## Pt3Se2S4, two-dimensional structure
MS2 results
ionization energy: 6.32 eV

## trigonal Li3YBi2 (space group P-3m1), (10-10) face, 8.1 Å film
PBEsol results
ionization energy: 3.59 eV

## Hf4SeS7, two-dimensional structure
PBE results
ionization energy: 6.26 eV

## TiSnS4, thin film exposing the (110) face, about 8 Å thick (on the ordered crystal's own axes), with Te for the outermost S
PBE results
ionization energy: 5.54 eV

## Al2CTe (space group R3m), (11-20) surface, 5.4 Å film
PBEsol results
ionization energy: 4.39 eV

## HfSSe, two-dimensional structure
HSEsol results
remark: doubtful
ionization energy: 6.20 eV

## trigonal GaAl2Sb3 (space group P3m1), (11-20) face, 8.7 Å film
r2SCAN results
ionization energy: 4.99 eV

## trigonal Sc2InAl3N6 (space group P31m), (10-10) face, 14.8 Å film
LDA results
ionization energy: 4.50 eV

## rhombohedral antimony triiodide (space group R-3), two-dimensional structure, 2 layers
PBEsol+D3 results
ionization energy: 6.09 eV

## cubic rubidium selenide, (111) face, 9.2 Å film
PBE+D3(BJ) results
ionization energy: 2.95 eV

## monoclinic Ge3Si6C (space group Cm), (010) face, 3.8 Å film
PBE results
ionization energy: 5.03 eV

## cubic diamond (carbon), (111) face, 10.3 Å film, hydrogen-capped
HSE06 results
ionization energy: 4.21 eV

## ZrPtS2Se2 (space group Pm), sheet, 2 layers
LDA results
remark: doubtful
ionization energy: 5.72 eV

## orthorhombic palladium disulfide (space group Pbca), two-dimensional structure, 1 layer
rVV10 results
ionization energy: 5.72 eV

## rhombohedral yttrium orthoaluminate (space group R-3c), (11-20) face, 10.6 Å film
r2SCAN results
ionization energy: 6.79 eV

## thortveitite (scandium disilicate), (110) face, 10.1 Å film
r2SCAN results
ionization energy: 7.54 eV

## orthorhombic Li2TaNbO6 (space group Amm2), (010) face, 10.0 Å film
LDA results
ionization energy: 7.75 eV

## As4P3Br3, neutral vacant phosphorus site (site 2 of 3) in a sheet, 30-atom cell
LDA results
remark: doubtful
ionization energy: 5.14 eV

## NaCl-type calcium telluride, (110) face, 6.7 Å film
PBEsol results
ionization energy: 3.95 eV

## monoclinic BiSb3Te6 (space group Pm), two-dimensional structure, 2 layers
HSE06 results
ionization energy: 4.91 eV

## hexagonal germanium dioxide, (0001) face, 9.6 Å film
r2SCAN results
ionization energy: 8.71 eV

## monoclinic Sn2SSe3 (space group Pm), two-dimensional structure, 1 layer
PBEsol+D3(BJ) results
remark: doubtful
ionization energy: 6.14 eV

## rhombohedral ScZnInO4 (space group R3m), (11-20) face, 8.5 Å film
PBEsol results
ionization energy: 5.39 eV

## Sb2STe2 (space group C2/m), (010) surface, 4.1 Å film
revPBE+D3(BJ) results
ionization energy: 5.13 eV

## Mo4Se7S, neutral vacant selenium site (site 1 of 3) in a sheet, 36-atom cell
r2SCAN results
remark: doubtful
ionization energy: 5.55 eV

## rhombohedral silver indium telluride (space group R3m), (11-20) face, 6.9 Å film
PW91 results
ionization energy: 5.05 eV

## Sn2GeSSe5, two-dimensional structure
r2SCAN results
remark: doubtful
ionization energy: 6.31 eV

## orthorhombic Al3P2As (space group Imm2), (100) face, 3.9 Å film
HSE06 results
ionization energy: 6.41 eV

## InGaAl2N4 (space group Cm), (010) surface, 8.1 Å film
PBEsol results
ionization energy: 5.56 eV

## orthorhombic cadmium stannate, (010) face, 5.0 Å film
HSE06@PBE results
ionization energy: 6.89 eV

## monoclinic InSe (space group C2/m), sheet, 3 layers
PBE+D3(BJ) results
ionization energy: 5.46 eV

## PtTeSe, sheet
RPBE results
remark: doubtful
ionization energy: 4.74 eV